Formula  Symmetry  Case  measured  Theory  Remark  Result
cubic K2TaNbO6  Fm-3m  neutral potassium monovacancy (VK), 40-atom cell, from the pure elements  -  MACE-MPA-0 (machine-learned potential)  -  formation energy E_f 3.3 eV
orthorhombic TiMo (100) surface  Cmmm  14.3 Å film  -  PBE+rVV10L  -  E_vac − E_F 3.8 eV
tetragonal TiMoN (110) surface  I4_1md  4.4 Å film  -  MACE-MPA-0 (machine-learned potential)  -  γ_surf 2.4 J/m2
monoclinic Hf2SSeTe2  Cm  chlorine dopant on a sulfur site (ClS) (site 2 of 2), 1 in 4  -  PBE+D3(BJ)  -  mean density of states in a window of roughly ±0.4 eV centred on E_F 0.241 states/eV per atom
tetragonal SiGe2C  P-4m2  -  -  rSCAN  -  mean density of states in a window of roughly ±0.4 eV centred on E_F 0.054 states/eV per atom
tetragonal disodium acetylide (NaC)  I4_1/acd  (110) surface plane, 4.8 Å film  -  PBE+D4  -  ionization potential 4.7 eV
AlB2N3  Cc  (010) surface, 12.1 Å film  -  r²SCAN  -  γ_surf 2.4 J/m2
tetragonal disodium tetrasulfide (NaS2)  I-42d  selenium dopant on a sulfur site (SeS) (4-fold site), 1 in 16  -  SevenNet-0 (machine-learned potential)  -  substitution energy E_sub 0.0 eV
orthorhombic SnSiO4 (110) surface  C222_1  10.2 Å film  -  GGA-PBEsol  -  ionization potential 8.4 eV
cubic trigermanium tetranitride (Ge3N4)  I-43d  neutral nitrogen monovacancy (VN), 28-atom cell  -  GGA-PBE  -  avg. 1NN radial relaxation around the defect (+ outward, − inward) -0.089 Å; largest host-atom relaxation distance 0.137 Å
anatase TiO2  I41/amd  (110) surface, 4.0 Å film  TiO2 (anatase, I41/amd): electron affinity 4.2 eV  GGA-PBE  -  E_vac − E_CBM 4.2 eV
trigonal ZrReSi  P31m  titanium dopant on a zirconium site (TiZr), 1 in 9  -  r²SCAN  -  mean density of states in a window of roughly ±0.4 eV centred on E_F 0.248 states/eV per atom
NiSi  Pmmn  (010) surface, 8.2 Å film  -  GGA-PBE  -  mean density of states in a window of roughly ±0.2 eV centred on E_F 0.296 states/eV per atom
rhombohedral Cs4PBr (11-20) surface  R-3m  12.5 Å film  -  GGA-PBE  -  E_vac − E_CBM 1.8 eV
wurtzite zinc telluride (10-10) surface  P6_3mc  14.8 Å film  ZnTe (phase not stated): ionisation energy 5.76 eV (photothreshold)  GGA-PBE  -  ionization potential 4.9 eV
tetragonal Th2SbN2  I4/mmm  under -2% of biaxial strain in the (001) plane  -  r²SCAN  -  mean density of states in a window of roughly ±0.4 eV centred on E_F 0.185 states/eV per atom
hexagonal WO3  P6/mmm  (11-20) surface, 8.7 Å film  -  GGA-PBE  -  ionization potential 6.9 eV
InGa2AlO6  Cm  -  -  GGA-PBE  -  harmonic mean of the directional hole effective masses 3.024 m₀
orthorhombic CoNiF4 (010) surface  Cmmm  6.7 Å film  -  GGA-PBE  -  E_vac − E_F 6.1 eV
tetragonal MgHgS2  P-4m2  neutral native magnesium interstitial (Mg_i), 32-atom cell  -  HSEsol  -  calculated largest energy gap near the Fermi level 1.062 eV; calculated energy gap between occupied and unoccupied states 0.811 eV
gallium monoselenide (GaSe)  -  freestanding sheet  -  DFT-LDA  -  ionization potential 5.8 eV
Nb2Se3Te  P3m1  Bi substituting for Se (site 3 of 3), 16.7% Bi  -  PBE+D3(BJ)  doubtful: the average over energy may be far from the value at the Fermi level itself, and can even change the other way  mean density of states in a window of roughly ±0.4 eV centred on E_F 0.729 states/eV per atom
rhombohedral InAlAsSb (11-20) surface  R3m  8.8 Å film  -  GGA-PBE  -  E_vac − E_CBM 4.0 eV
cubic KIn3 (110) surface  Fm-3m  8.0 Å film  -  GGA-PBEsol  -  γ_surf 0.3 J/m2